Computed values

| Crystal | Space group | Case | Method | Remark | Result |
|---|---|---|---|---|---|
| tetragonal perovskite PbTiO3 | - | -1.5% uniaxial strain along [100] | PBE | - | strain energy 1.187 meV atom⁻¹; tension-positive uniaxial stress -1.761 GPa |
| trigonal Hg8S5Se3 | P3m1 | +1.6% uniaxial strain along [0001] | Stillinger-Weber (force field) | - | strain energy 1.449 meV atom⁻¹; tension-positive uniaxial stress 1.119 GPa |
| trigonal In6As3SbP2 | P31m | -1% uniaxial strain along [0001] | GFN1-xTB (tight binding) | - | strain energy 0.673 meV atom⁻¹; tension-positive uniaxial stress -0.733 GPa |
| monoclinic Zn2SSe | Cm | +0.5% biaxial strain in the (100) plane | MACE-MPA-0 (machine-learned potential) | - | strain energy 0.451 meV atom⁻¹; average in-plane stress (σxx + σyy)/2 (tensile > 0) 0.652 GPa |
| orthorhombic SiO2 | C2221 | -1.5% biaxial strain in the (100) plane | r²SCAN | - | strain energy 2.652 meV atom⁻¹; average in-plane stress (σxx + σyy)/2 (tensile > 0) -1.442 GPa |
| Cd2SeTe | P3m1 | -1.5% biaxial strain in the (0001) plane | PBE | - | strain energy 3.410 meV atom⁻¹; average in-plane stress (σxx + σyy)/2 (tensile > 0) -1.105 GPa |
| B1 ScN | - | +3% uniaxial strain along [001], other dimensions held | r²SCAN | - | strain energy 11.81 meV atom⁻¹; tension-positive uniaxial stress 10.42 GPa |
| orthorhombic ZrTiH2 | Pmmm | +2% biaxial strain in the (010) plane | PET-OMAD-S (machine-learned potential) | - | strain energy 4.245 meV atom⁻¹; average in-plane stress (σxx + σyy)/2 (tensile > 0) 3.062 GPa |
| Ta2InSnS4 | P-6m2 | +1.5% uniaxial strain along [0001], other dimensions held | PET-OMat-S (machine-learned potential) | - | strain energy 1.790 meV atom⁻¹; tension-positive uniaxial stress 1.690 GPa |
| trigonal GaAl2PAs2 | P3m1 | +0.75% uniaxial strain along [0001] | GFN1-xTB (tight binding) | - | strain energy 0.414 meV atom⁻¹; tension-positive uniaxial stress 0.798 GPa |
| trigonal Ga5Al3N8 | P3m1 | +0.5% uniaxial strain along [1-100] | PET-MAD-S 1.6 (machine-learned potential) | - | strain energy 0.292 meV atom⁻¹; tension-positive uniaxial stress 1.621 GPa |
| orthorhombic TiTaW2Co12 | Amm2 | -1.5% biaxial strain in the (001) plane | PET-OMat-S (machine-learned potential) | - | strain energy 8.039 meV atom⁻¹; average in-plane stress (σxx + σyy)/2 (tensile > 0) -7.415 GPa |
| tetragonal Al2AsSb | P-4m2 | -2% uniaxial strain along [110] | PBEsol | - | strain energy 1.973 meV atom⁻¹; tension-positive uniaxial stress -1.186 GPa |
| orthorhombic Bi2TiAlO6 | Amm2 | +1% uniaxial strain along [010] | SevenNet-0 (machine-learned potential) | - | strain energy 0.594 meV atom⁻¹; tension-positive uniaxial stress 1.539 GPa |
| monoclinic Nb6As5P | C2 | +1% biaxial strain in the (001) plane | PET-OMAD-S (machine-learned potential) | - | strain energy 3.465 meV atom⁻¹; average in-plane stress (σxx + σyy)/2 (tensile > 0) 3.278 GPa |
| La2Zr2O7 pyrochlore | - | -1% uniaxial strain along [111] | PBEsol | - | strain energy 1.125 meV atom⁻¹; tension-positive uniaxial stress -2.379 GPa |
| tetragonal ZrTaCu2 | P4mm | +1% biaxial strain in the (001) plane | EAM (force field) | - | strain energy 0.967 meV atom⁻¹; average in-plane stress (σxx + σyy)/2 (tensile > 0) 1.039 GPa |
| rhombohedral CdZnTe2 | R3m | -4.5% biaxial strain in the (0001) plane, other dimensions held | bond-order (force field) | - | strain energy 39.42 meV atom⁻¹; average in-plane stress (σxx + σyy)/2 (tensile > 0) -5.340 GPa |
| tetragonal Re3Mn3In2C2 | P4mm | +1% biaxial strain in the (110) plane, other dimensions held | PBEsol | not the ground state; doubtful | strain energy 2.757 meV atom⁻¹ |
| monoclinic GaAl2P2As | Cm | +2% biaxial strain in the (001) plane | SevenNet-0 (machine-learned potential) | - | strain energy 7.574 meV atom⁻¹; average in-plane stress (σxx + σyy)/2 (tensile > 0) 2.760 GPa |
| monoclinic W3MoS2Se6 | Pm | +4.5% uniaxial strain along [010], other dimensions held | MACE-MPA-0+D3(BJ) (machine-learned potential) | - | strain energy 24.01 meV atom⁻¹; tension-positive uniaxial stress 7.928 GPa |
| cubic Mg3ZnO4 | Pm-3m | +3.6% shear strain between [001] and [110] | PBE | - | strain energy 4.920 meV atom⁻¹; shear component of the stress tensor 4.500 GPa |
| trigonal Si2CGe | P3m1 | +2% biaxial strain in the (10-10) plane, other dimensions held | PBE | doubtful | strain energy 9.229 meV atom⁻¹ |
| rhombohedral BiFeO3 | - | -4.5% biaxial strain in the (0001) plane | PBE | not the ground state; doubtful | strain energy 37.11 meV atom⁻¹ |